MgZnGa6 (P4/mmm), neutral Ga vacancy (next to 8 Ga and 4 Mg), 32-atom cell | DFT-PBEsol | density of states within about 0.4 eV of the Fermi energy 0.378 states/eV per atom
Zr2TaAu2 (I4/mmm) | r2SCAN+SOC | density of states within about 0.4 eV of the Fermi energy 0.860 states/eV per atom
cubic FeHfF₆, point defect In_Hf, 1 in every 4 substituted | DFT-r2SCAN | density of states within about 0.4 eV of the Fermi energy 0.254 states/eV per atom | spin polarisation in the vicinity of the Fermi level -100 % | net magnetic moment of the simulation cell (spin only) 17 μ_B | maximum atom-resolved spin moment 3.919 μ_B
Ba3SrMg8 (P3m1) | HISS | density of states within about 0.4 eV of the Fermi energy 0.656 states/eV per atom
Y₃NiIn₃Si₂ (P31m) | DFT-HSE06 | density of states within about 0.4 eV of the Fermi energy 0.404 states/eV per atom
Nb₂PdS₆ (C2/m) | r2SCAN+SOC | density of states within about 0.4 eV of the Fermi energy 0.138 states/eV per atom
MgInAl (I4mm), neutral point defect In_Mg, 27-site supercell | DFT-HSE06 | density of states within about 0.4 eV of the Fermi energy 0.397 states/eV per atom
Ca₃Pd₂Ag₇ (C2/m), neutral point defect Hᵢ, 36-site supercell | DFT-PBEsol | density of states within about 0.4 eV of the Fermi energy 0.394 states/eV per atom